formula & space group & functional & ΔEf [eV atom⁻¹] \\
\hline
rhombohedral MnCoPt4Al2 & R-3m & PBEsol & -0.55 \\
tetragonal ordered Ta0.5Nb0.5Co3 & P4/mmm & PET-OMat-S (machine-learned potential) & -0.20 \\